First-principles data

compound & space group & case & functional & E$_{surf}$ [J/m2] \\
\hline
tetragonal Mn$_{2}$YGe$_{2}$(103) surface & #139 & top layer Mn, then Ge & r2SCAN & 1.01 \\
tetragonal ZrLuSb(101) surface & #139 & top layer half a layer of Zr, then Lu & r2SCAN & 1.50 \\
orthorhombic MoMg$_{3}$N$_{4}$(010) surface & #31 & top layer Mg$_{2}$N$_{2}$, then MgMoN & r2SCAN & 1.22 \\
Th(C2O4)2·2H2O & C2/c & (100) surface, ending in H over H, half a plane of O and O & r2SCAN+rVV10 & 0.27 \\
tetragonal Hf$_{5}$Si$_{4}$(110) surface & #92 & top layer half a layer of Hf, then 2 Si & r2SCAN & 2.09 \\
tetragonal CrBaS$_{2}$(001) surface & #129 & top layer S, then Ba & r2SCAN & 0.39 \\
cubic Rb$_{2}$Se(110) surface & - & top layer half a layer of Rb$_{2}$Se, then Rb$_{2}$Se & r2SCAN+rVV10 & 0.28 \\
monoclinic V$_{2}$Se(001) surface & #12 & top layer VSe, then Se & r2SCAN & 0.51 \\
orthorhombic CuSbSe(100) surface & #62 & top layer CuSe, then Sb & r2SCAN & 0.36 \\
mullite-type Al$_{4}$Bi$_{2}$O$_{9}$(021) surface & - & top layer O, then AlO & r2SCAN & 1.26 \\
orthorhombic Rh$_{5}$LaSi$_{2}$(100) surface & #71 & top layer Rh5LaSi2, then Rh5LaSi2 & r2SCAN & 1.87 \\
orthorhombic ordered TiGe$_{1.5}$Si$_{0.5}$(110) surface & #20 & top layer half a layer of Ge, then half a layer of Ge and 2 Ti & r2SCAN & 1.56 \\